{"formula": "W", "sg": "No. 229", "case": "Fe substituting for W at a ⟨100⟩ edge dislocation, b = ⟨100⟩, line direction ⟨011⟩, slip plane (011), defect spacing of 8.9 Å along the line", "xc": "GGA-PBEsol", "remark": "the same calculation in r2SCAN missed its lab check", "segregation energy to the dislocation, sign chosen so that positive means attraction [eV]": 2.12}
{"formula": "gas-phase reaction Al(CH3)3 + Si(OH)2(OSiH3)2 → Al(OSi(OH)(OSiH3)2)(CH3)2 + CH4", "case": "second reactant: a molecular model of a geminal silanol; surface modeled: silica", "xc": "ωB97X-D3(BJ)", "remark": "the new group bends back onto the metal, which a surface may not allow", "298 K reaction entropy at 1 bar [J/(mol K)]": -57.1, "reaction zero-point energy change ΔE_ZPE [kJ/mol]": 4.9}
{"formula": "hydroxylated anatase TiO2(001), with 4.7 terminal OH per nm²", "case": "F atom (bonded to Si, and to Ti of the surface; one of 2 alike) of intact adsorbed SiF4, coverage 0.78 per nm²", "xc": "HSE06 ΔSCF on r²SCAN+rVV10 geometries", "remark": "not checked against measurements; the real surface's full reconstruction is left out", "F 1s XPS chemical shift referenced to the F atom bonded to Si in the free SiF4 molecule [eV]": -2.83}
{"formula": "bare (10-10) face of AlN", "case": "C atom (bonded to H and 2 C, and to N of the surface) of intact adsorbed Ru(EtCp)2, at a coverage of 0.59/nm²", "xc": "HSE06 ΔSCF on r²SCAN+rVV10 geometries", "remark": "not checked against measurements; partly dissociated, with a bond stretched by over 18%", "core-level C 1s binding-energy shift (relative to C bonded to H, 2 C and Ru in gaseous Ru(EtCp)2, 1.43, 1.43 and 2.18 Å from its heavy neighbours) [eV]": 0.87}
{"formula": "single Na adatom on 4H-SiC(0001), with one H on each top Si atom", "xc": "r²SCAN+rVV10", "remark": "may depend on the cell and k-mesh", "distance to the closest H atom at the transition state for the easiest surface hop [Å]": 2.31, "saddle-point height over the outermost atom of the clean surface, lowest-energy hopping path [Å]": 1.70, "Bader charge at the saddle point of the lowest-barrier hop [e]": 0.51, "absolute value of the Hirshfeld-projected spin moment on the adatom, easiest-hop TS [Bohr magnetons]": 0.43}
{"formula": "decomposition of surface-bound HCHO to surface-bound HCO and H on Rh(111) with 3.0 coadsorbed CH2CHCH2 per nm²", "case": "1.01 nm² surface supercell", "xc": "optB88-vdW//rev-vdW-DF2", "remark": "the same calculation in rev-vdW-DF2 missed its lab check on clean surfaces' barriers; any barrier to entering the layer is left out", "energy of the activated complex relative to the reactant in the gas phase [eV]": -0.93}
{"formula": "monoclinic ZrO2", "case": "point defect Se(O), charge +3, spin 1/2, on the O site with 3 Zr at a mean 2.09 Å, about C1 symmetry, nucleus: Se with 2 O at 1.90 to 2.04 Å and 4 Zr at 2.58 to 3.03 Å, part of the defect and with the most spin", "xc": "HSE06", "remark": "this charge is never the stable one; the isotropic part lacks core polarization; in a test radical the isotropic part was over 25% off the all-electron value", "A_iso(⁷⁷Se) [MHz]": 869, "⁷⁷Se dipolar hyperfine constant T (A∥ = A_iso + 2T) [MHz]": 278}
{"formula": "the reaction Al(N(CH3)2)* → Al* + N(CH3)2* on Al-terminated Ni2Al3(10-11)", "xc": "RPBE//rev-vdW-DF2", "remark": "this method puts whole depositions too far uphill", "energy change of the surface reaction, each species adsorbed on its own [eV]": -0.66}
{"formula": "CH3CH2CH3* → CH3CH2CH2* + H* on Al/Cu-terminated θ-CuAl2(101)", "xc": "rev-vdW-DF2", "C-H bond length in the transition state (breaking bond) [Å]": 1.64, "TS imaginary mode frequency with a frozen slab (absolute value) [cm-1]": 938, "net Bader charge of the adsorbate at the transition state [e]": -0.55, "ΔZPE‡ (forward) [eV]": -0.18}
{"formula": "non-crystalline In-Zn oxide of metal composition In:Zn = 1:2", "case": "O atom (bonded to 4 Zn; 3.03 Å from the defect) at two interstitial H from a split H2 (charge 0; as one H on metal and a hydroxyl; the metals nearest to either H are Zn at 1.6 Å, Zn at 2.4 Å, Zn at 2.4 Å, Zn at 2.5 Å and In at 2.6 Å)", "xc": "r²SCAN", "remark": "such values missed their lab check; a learned potential made the glass", "¹⁷O quadrupolar coupling constant C_Q [MHz]": 2.24, "quadrupolar asymmetry parameter η_Q": 0.44}
{"formula": "reaction HfCpCl3(g) + 3 SiH2Cl2(g) → HfSi(s) + CpH(g) + 2 SiHCl3(g) + 3 HCl(g)", "xc": "rev-vdW-DF2", "remark": "this method missed its lab check, putting depositions too far uphill", "ΔE_elec of reaction [eV]": 3.68, "ΔG_rxn (200 °C, each gas at 1 bar) [eV]": 2.58, "ΔG_rxn (300 °C, each gas at 1 bar) [eV]": 2.36, "ΔG_rxn (400 °C, each gas at 1 bar) [eV]": 2.14}
{"formula": "cation-codoped polar orthorhombic Hf0.5Zr0.5O2 containing Ba (6.25% of cation sites) and Ta (12.5% of cation sites)", "case": "0 GPa, one Hf13Zr13Ta4Ba2O64 quasirandom supercell, spatially uniform +P to −P switching, cross-plane oxygen motion through Pbcm", "xc": "HSE06 on r²SCAN+rVV10 geometries", "calculated band gap (at the transition state) [eV]": 4.81}
{"formula": "Hf(NH3)Cp adsorbed on Hf/N-terminated HfN(100)", "xc": "rev-vdW-DF2", "remark": "some starts fell apart, so it may be short-lived", "adsorbate Hf–N bond length [Å]": 2.34}
{"formula": "amorphous indium gallium zinc oxide with an atomic ratio of In:Ga:Zn = 1:3:2", "case": "O atom (neighbours Ga at 1.82 Å (which has 4 O), Zn at 2.07 Å (4 O), Zn at 2.15 Å (5 O), In at 2.22 Å (5 O); 3.13 Å from the defect) at an O vacancy holding one H (charge -1; as H on metal; the missing O was bonded to 2 Ga and 2 Zn; nearest metals Ga at 1.8 Å, Zn at 2.2 Å, Ga at 2.4 Å, Zn at 3.3 Å and Ga at 3.6 Å)", "xc": "LAK on r²SCAN geometries", "remark": "such values missed their lab check; a learned potential made the glass; metals trap two of the electrons, and in HSE06 such forms are almost never as stable as charge +1", "¹⁷O quadrupolar coupling constant C_Q [MHz]": -3.15, "quadrupolar asymmetry parameter η_Q": 0.85}
{"formula": "4-cation-layer (0001) free-standing slab of La2O3 in the hexagonal P-3m1 phase", "case": "2×2, each face 1 × (O → 2 F) per 53 Å² cell, cell for indices 3.9 × 3.9 × 6.1 Å", "xc": "r²SCAN+rVV10", "remark": "not checked against measurements; it may have no barrier to the lower form; only metastable", "surface energy γ (mean of both faces, relative to the crystal and free HF and H2O at 0 K) [J/m^2]": 0.25, "energy relative to the bulk hexagonal (P-3m1) phase and free HF and H2O at 0 K [meV per cation]": 104.4, "reaction energy ΔE_r of the pristine film with HF, releasing H2O, per O replaced by 2 F (negative if favourable) [eV]": -2.411, "energy relative to the most stable structure found for this film [meV per cation]": 21, "absolute value of the vacuum-level discontinuity across the film [eV]": 0.07, "ionization energy shift with respect to the bare film (referenced to the bulk band edge, average of both faces) [eV]": 0.05}
{"formula": "amorphous indium gallium zinc oxide with an atomic ratio of In:Ga:Zn = 1:1:4", "case": "O atom (bonded to 1 Ga and 3 Zn; 3.60 Å from the defect) at interstitial H (charge +1; as a hydroxyl; nearest metals Zn at 2.4 Å, Ga at 2.4 Å, Zn at 2.6 Å, In at 2.7 Å and Ga at 3.3 Å)", "xc": "LAK on r²SCAN geometries", "remark": "such values missed their lab check; a learned potential made the glass; includes a lasting rearrangement of the glass; the sign means little, as η is near 1", "¹⁷O quadrupolar coupling constant C_Q [MHz]": 3.26}
{"formula": "MgF2", "sg": "P42/mnm", "case": "rutile-type structure, in tension along [100], other stresses relaxed", "xc": "r²SCAN", "remark": "not checked against measurements", "critical engineering strain ε_c at peak tensile stress [%]": 27.5}
{"formula": "α-quartz SiO2(0001), geminal silanol density 9.7 nm⁻²", "case": "band of the symmetric C-H stretch of CH3 bonded to Si (3 modes per cell) at the reacting site after the step O-H* + SiMe3(NMe2) → O-SiMe3* + HNMe2, 1.4 nm² supercell", "xc": "GGA-PBEsol", "remark": "such values missed their lab check in r2SCAN+rVV10; the product may have lower forms", "intensity-weighted average harmonic wavenumber [cm-1]": 2952}
{"formula": "Al diffusion along the coincidence interface of Rh(111) with Si-terminated 3C-SiC(111)", "case": "matched at 4:3 surface cells, rotated by 30°, SiC strained by 0.7% and 0.7%", "xc": "r²SCAN", "remark": "this method missed its lab check; an idealized interface", "relative energy of substitutional Al, referenced to the most stable Al state there [eV]": 0.00, "energy of the Al–vacancy pair on the Rh lattice sites above the Al ground-state configuration there [eV]": 1.33}
{"formula": "a Si dangling bond (backed by three C) with added CH3 near the interface of SiO2 on the polar faces of 4H-SiC", "case": "0.8 Å into the 4H-SiC from interface 1, the Si face, (0001), of 4H-SiC against SiO2", "xc": "r²SCAN", "remark": "one site in one model; its depth differs with its charge; this method missed its lab check", "C–H interatomic distance, q = 0 [Å]": 1.090, "C-H stretch harmonic vibrational frequency in the 0 charge state [cm-1]": 3071, "anharmonic ν(C-H), q = 0 [cm-1]": 2947, "harmonic C-D stretching-mode wavenumber in the 0 charge state [cm-1]": 2254, "anharmonic C-D stretch wavenumber at charge state 0 [cm-1]": 2187}
{"formula": "zinc-blende SiGe", "sg": "F-43m", "case": "Zn on Si's site, an ordered alloy, charge 0, spin 1, about C3v symmetry, nucleus: Ge with 4 Si at 2.40 to 2.41 Å, 3.91 Å from the atom with the most spin, mean of 6 alike", "xc": "r²SCAN on HSE06 geometries", "remark": "probably depends on the cell's size; the isotropic part lacks core polarization", "⁷³Ge Fermi contact hyperfine interaction [MHz]": -1.65, "⁷³Ge dipolar hyperfine constant T (A∥ = a_iso + 2T) [MHz]": -0.82}
{"formula": "TiSi2 (titanium silicide)", "sg": "No. 70", "case": "freestanding [100]-oriented nanowire, 1.57 nm in diameter,, a shortest and c longest, Ti22Si44 per period, 66 atoms in total, 300 K, current parallel to the wire", "xc": "r²SCAN", "remark": "not checked against measurements; partly reconstructed from the ideal cut", "ballistic-limit conductance (chemical potential shift Δμ = -0.2 eV) [G₀]": 11.9, "ballistic-limit conductance (chemical potential shift Δμ = -0.1 eV) [G₀]": 11.1, "ballistic-limit conductance (chemical potential shift Δμ = +0.1 eV) [G₀]": 9.71, "ballistic-limit conductance (chemical potential shift Δμ = +0.2 eV) [G₀]": 7.78}
{"formula": "non-crystalline Ga-Zn oxide of metal composition Ga:Zn = 2:1", "case": "Ga atom (bonded to 4 O; 3.53 Å from the defect) at interstitial H (charge +1; as a hydroxyl; nearest metals Ga at 2.3 Å, Zn at 2.4 Å, Ga at 2.5 Å, Ga at 2.5 Å and Zn at 2.6 Å)", "xc": "LAK on r²SCAN geometries", "remark": "such values missed their lab check; a learned potential made the glass", "⁷¹Ga quadrupolar coupling constant C_Q [MHz]": 12.0}
{"formula": "the gas-phase ligand exchange GeCl4 + GeH4 → GeHCl3 + GeH3Cl", "xc": "PBE0-D3(BJ)//ωB97X-D3(BJ)", "remark": "not checked against measurements", "enthalpy of the singlet transition state relative to the separated reactants at 298 K [kJ/mol]": 167.5}